{"formula": "homogeneous gas-phase protolytic reaction between WOCl2I2 and HI producing WOClI3 and HCl", "xc": "transition-state theory with Eckart tunneling on PBE0-D3(BJ)//ωB97X-D3(BJ)", "remark": "the same calculation in ωB97M-V missed its lab check on rates", "common logarithm of the high-pressure limiting rate coefficient in cm³ molecule⁻¹ s⁻¹ at 100 °C": -19.3, "common logarithm of the high-pressure limiting rate coefficient in cm³ molecule⁻¹ s⁻¹ at 200 °C": -18.0, "common logarithm of the high-pressure limiting rate coefficient in cm³ molecule⁻¹ s⁻¹ at 300 °C": -17.2, "common logarithm of the high-pressure limiting rate coefficient in cm³ molecule⁻¹ s⁻¹ at 400 °C": -16.6}
{"formula": "a rearranged form of α-cristobalite SiO2(101) with NH2, after adsorbing 3.7 HCl per nm²", "case": "1.63 nm² cell", "xc": "HSE06//r²SCAN+rVV10", "remark": "the surface is metastable, as it has a lower form", "change in the vacuum level from the unmodified surface, with potentials aligned deep in the slab [eV]": 1.81}
{"formula": "bare TiN(100)", "case": "ordered monolayer of the alcohol C8H18O (R-OH → RO* + ½ H2, R = octyl), 3.74 molecules per nm², 1 per cell", "xc": "BEEF-vdW on rev-vdW-DF2 geometries", "remark": "not checked against measurements", "reaction energy per molecule relative to the uncoated surface and gas-phase molecules (negative = favorable) [eV]": -1.63, "surface work function prior to functionalisation [eV]": 3.15}
{"formula": "antipolar Pbca phase of Hf0.25Zr0.75O2 with 3.12% Ge substitution on the cation sublattice", "case": "stress-free, one quasi-random Zr24Hf7GeO64 cell", "xc": "r2SCAN", "remark": "not checked against measurements", "smallest of the three pseudocubic lattice parameters [Å]": 5.031, "second-longest pseudocubic lattice parameter [Å]": 5.082, "longest pseudocubic axis [Å]": 5.246}
{"formula": "Ni", "sg": "Fm-3m", "case": "free-standing 1.21 nm thick (100) film, 7 atomic layers, 300 K, current along [011]", "xc": "PBEsol", "remark": "not checked against measurements", "conductance per unit width in the ballistic limit [G₀/nm]": 25.5, "specific ballistic conductance Gb/A [×10¹⁵ S/m²]": 1.63, "conductance per unit cross section relative to bulk in the ballistic limit": 0.857, "conductivity relative to bulk at the same constant relaxation time": 0.828, "G↑/(G↑ + G↓) in the ballistic limit (↑ = majority spin) [%]": 33}
{"formula": "one Mn atom adsorbed on the Ag(111) slab with an applied equibiaxial tensile strain of 3%", "xc": "r²SCAN+rVV10", "remark": "this method missed its lab check on metal adatoms", "adsorption energy referenced to the isolated gas-phase atom (negative if bound) [eV]": -2.041}
{"formula": "gaseous InH(NEtMe)", "case": "name: (ethylmethylamido)hydridoindium", "xc": "G0W0@ωB97X-D3(BJ)//ωB97X-D3(BJ)", "remark": "not checked against measurements", "electron binding energy of occupied level 7, numbered downward from the highest with degenerate levels taken together [eV]": 12.6, "electron binding energy of occupied level 8, numbered downward from the highest with degenerate levels taken together [eV]": 13.1, "electron binding energy of occupied level 9, numbered downward from the highest with degenerate levels taken together [eV]": 13.3, "electron binding energy of occupied level 10, numbered downward from the highest with degenerate levels taken together [eV]": 14.3, "electron binding energy of occupied level 11, numbered downward from the highest with degenerate levels taken together [eV]": 15.3, "electron binding energy of occupied level 12, numbered downward from the highest with degenerate levels taken together [eV]": 15.7}
{"formula": "elementary step Pt(CH2CHCH2)* + * → Pt(CH2CCH2)* + H* on Pt(111)", "xc": "harmonic transition-state theory on r²SCAN+rVV10//rev-vdW-DF2", "remark": "the same calculation in rev-vdW-DF2 missed its lab check on barriers", "log10 kf(200 °C) in s⁻¹": 3.2, "log10 kf(300 °C) in s⁻¹": 4.9, "log10 kf(400 °C) in s⁻¹": 6.1, "log₁₀(k_−1/s⁻¹), reverse step, per site with θ = 1 for each reacting adsorbate, T = 300 °C": 5.1}
{"formula": "α-Al2O3", "sg": "R-3c", "case": "C on O's site next to interstitial H, net spin 1 μB at charge -2 and 0 μB at charge -3", "xc": "HISS", "remark": "one charge is never the lowest (negative U); the pair isn't bound at some charges; the carrier changes its orbital on the way; such barriers missed their lab check, and real ones can be far lower", "classical electron capture barrier at charge -2 from the configuration coordinate diagram [eV]": 0.07, "Eb (Marcus), electron capture, q = -2 [eV]": 0.08, "Eb (Marcus), hole capture, q = -3 [eV]": 1.25}
{"formula": "Si/Ti-terminated Ti5Si3(0001) with adsorbed CHCHC", "xc": "rev-vdW-DF2", "remark": "this method missed its lab check; the program warned about an electronic state", "formation energy w.r.t. CH4(g) + H2(g) [eV]": 2.03}
{"formula": "amorphous Ga-Zn mixed oxide with a molar Ga-to-Zn ratio of 5:1", "case": "Ga atom (bonded to 4 O; 3.19 Å from the defect) at an O vacancy with one H 4.0 Å away (charge +1; as H on metal; the missing O was bonded to 3 Ga; the metals nearest to the vacant site are Ga at 1.7 Å, Ga at 2.1 Å, Ga at 2.4 Å, Ga at 3.0 Å and Ga at 3.4 Å)", "xc": "HSE06 on r²SCAN geometries", "remark": "such values missed their lab check; a learned potential made the glass; includes a lasting rearrangement of the glass", "⁷¹Ga quadrupolar coupling constant C_Q [MHz]": -23.1}
{"formula": "amorphous InGaZnO_x (In/Ga/Zn molar ratio 2/1/2)", "case": "In atom (with a share of the trapped electrons; neighbours O at 2.02, 2.06 and 2.16 Å; nearest metal Zn at 2.70 Å; 1.62 Å from the defect) at an O vacancy (charge 0; the missing O was bonded to 1 In, 1 Ga and 1 Zn; nearest metals Ga at 1.6 Å, In at 1.6 Å, Zn at 2.0 Å, In at 3.3 Å and Zn at 3.4 Å)", "xc": "r2SCAN", "remark": "not checked against measurements; a learned potential made the glass; with the core hole its sign may differ", "initial-state indium 1s core-electron binding energy minus its mean value in the film without defects [eV]": 0.43, "In 1s binding energy shift in the initial-state approximation, relative to the same atom without the defect [eV]": 0.65}